N/β-Si3N4(0001) (bare surface), at an adsorbate coverage of 0.67 per square nanometre
functional: rev-vdW-DF2//r2SCAN+rVV10
remark: not checked against measurements; the surface is metastable, as it has a lower form
E_slab+ads − E_slab − E_ads,free: -4.08 eV
adsorption energy referenced to half a gas-phase N2 molecule: 1.08 eV

reaction Ta(SiH3)Cl4(g) → TaCl4(g) + SiH3(g)
functional: B2GP-PLYP-D3(BJ)//ωB97X-D3(BJ)
remark: not checked against measurements
bond cleavage energy at 0 K: 2.05 eV

a-SiO2 (4.1 OH/nm²), reaction O-[C4H12NSi]* + MoOF4 → O-MoOF3* + [C4H12NSi]F at a full inhibitor layer of bis(dimethylamino)dimethylsilane (bound by SiMe2(NMe2)2 + H* → SiC4H12N* + C2H7N; 2.1 per nm²), less one molecule per cell,, 1.45 nm² of surface per supercell
functional: r2SCAN+rVV10
remark: not checked against measurements; one patch of a glass that a learned potential made; the reference layer relaxed to a lower form; the slab has a lower form
adsorbed-product state energy with respect to the isolated reactants: -0.95 eV
ΔE_rxn (separated reactants → separated products): -0.03 eV

gas-phase reaction e + BF3(NH3) → BF2(NH3) + F⁺ + 2e
functional: B2GP-PLYP-D3(BJ)//ωB97X-D3(BJ)
remark: not checked against measurements
thermochemical reaction threshold ΔE(0 K): 24.69 eV

polar orthorhombic (Pca21) ZrO2 with La on 6.25% of the cation sites and Mo on 3.12% of the cation sites, stress-free, one quasi-random Zr29La2MoO64 cell
functional: r2SCAN+rVV10
cell volume per cation: 34.65 Å³
mean polar off-site displacement of the anion sublattice from fluorite: 0.274 Å

CH2N(ads) → HCN(ads) + H(ads) on Si-terminated tetragonal MoSi2(112)
functional: harmonic transition-state theory on rev-vdW-DF2
remark: this method missed its lab check on barriers; the barrier may be too low, as DFT didn't follow the whole path
decadic logarithm of the forward rate coefficient in s⁻¹ at 200 °C: 1.4
decadic logarithm of the forward rate coefficient in s⁻¹ at 300 °C: 3.5
decadic logarithm of the forward rate coefficient in s⁻¹ at 400 °C: 4.9

MFM capacitor at 0 V (ferroelectric: Pca21 Hf0.5Zr0.5O2 (111), both electrodes: Al (111)), 6 cation layers, ordered cation arrangement, fcc aluminum pseudomorphic to the film, single ferroelectric domain, abrupt junctions, P relative to centrosymmetric cubic fluorite
functional: r2SCAN+rVV10
remark: not checked against measurements
internal electric field along the film normal (positive along the polarization): 0.5 MV/cm

cubic AlAs, zirconium-on-aluminum substitution, q = +1, no scattering by free electrons or holes
functional: PBEsol (partly with r2SCAN force constants) + T-matrix and Boltzmann transport
remark: the same calculation in r2SCAN missed its lab check on dopants that give free carriers; the defect's scattering is probably a little low
lattice thermal conductivity at 300 K for a defect concentration of 1 × 10¹⁷ cm⁻³: 70.2 W/(m K)
phonon heat conductivity for 1 × 10¹⁸ defects per cubic centimetre at 300 K: 67.3 W/(m K)
lattice heat conductivity for 1 × 10¹⁹ defects per cubic centimeter at 300 K: 52.6 W/(m K)
lattice thermal conductivity (LTC) with 1 × 10^20 defects/cm^3 at T = 300 K: 26.1 W/(m K)
κ_ph (T = 300 K, n_def = 1 × 10²¹ cm⁻³): 9.24 W/(m K)